Simulation summary

[r²SCAN] Fe2Co4AlGaC2 (space group I4/mmm): enthalpy of formation = 0.0 eV atom⁻¹
[PBEsol] Ag1 Al2 K1 S4 (space group No. 121): enthalpy of formation = -0.9 eV atom⁻¹
[AM05] Ba1 Ga3 Ru1 (space group No. 107) (remark: doubtful: it includes the strain energy of another functional's geometry): enthalpy of formation = -0.2 eV atom⁻¹
[HSE06] Mo1 P4 Ta1 W2 (space group No. 187) (remark: doubtful: it includes the strain energy of another functional's geometry): enthalpy of formation = -0.7 eV atom⁻¹
[HSE06] Hf3MoN4 (space group Pmm2) (remark: doubtful: it includes the strain energy of another functional's geometry): enthalpy of formation = -1.3 eV atom⁻¹
[PBEsol] Ag1 S3 Sc1 Sn1 (space group No. 36): enthalpy of formation = -1.0 eV atom⁻¹
[optB86b-vdW] Al5 As4 N1 (space group No. 44) (remark: doubtful: it includes the strain energy of another functional's geometry): enthalpy of formation = -0.5 eV atom⁻¹
[PBEsol] In1 Mg2 Pd3 (space group No. 164): enthalpy of formation = -0.7 eV atom⁻¹
[HSE06] Al4 As5 B1 (space group No. 160): enthalpy of formation = -0.4 eV atom⁻¹
[PET-OMat-S (machine-learned potential)] PbCdSn2Te4 (space group P2/m): enthalpy of formation = -0.3 eV atom⁻¹
[HSE06] Ca1 Ga2 S2 Te2 (space group No. 5): enthalpy of formation = -1.0 eV atom⁻¹
[optB88-vdW] indium thiobromide (space group No. 31): enthalpy of formation = -0.9 eV atom⁻¹
[PET-OMat-S (machine-learned potential)] ordered Sr₀.₇₅Ca₀.₂₅Sb₂ (space group No. 8): enthalpy of formation = -0.6 eV atom⁻¹
[PBEsol] In5 N1 Sb4 (space group No. 82): enthalpy of formation = 0.0 eV atom⁻¹
[PET-OMat-S (machine-learned potential)] PtSi4C4Sn (space group P3m1): enthalpy of formation = 0.0 eV atom⁻¹
[LDA] lithium zinc arsenide (space group No. 129): enthalpy of formation = -0.5 eV atom⁻¹
[r²SCAN+rVV10] Co1 Cs1 O2 (space group No. 129) (remark: not the ground state; doubtful: it relaxed to a cell whose proportions differ from the given one's by over 8%): enthalpy of formation = -1.4 eV atom⁻¹
[HSE06] La2 N2 Ni1 (space group No. 139): enthalpy of formation = -1.2 eV atom⁻¹
[SevenNet-l3i5 (machine-learned potential)] Sr2CaInN3 (space group P4/mmm): enthalpy of formation = -0.4 eV atom⁻¹
[LDA] Co1 Ni4 Pd1 (space group No. 65) (remark: doubtful: it includes the strain energy of another functional's geometry): enthalpy of formation = 0.1 eV atom⁻¹
[LDA] Cd1 Cu2 Ge1 S2 Se2 (space group No. 42) (remark: doubtful: it includes the strain energy of another functional's geometry): enthalpy of formation = -0.4 eV atom⁻¹
[PET-MAD-S 1.6 (machine-learned potential)] Mg1 Sn1 Zr2 (space group No. 123): enthalpy of formation = -0.4 eV atom⁻¹
[PBEsol] Cr1 Rh2 (space group No. 194): enthalpy of formation = -0.1 eV atom⁻¹
[TM] molybdenum triboride (space group No. 166): enthalpy of formation = -0.3 eV atom⁻¹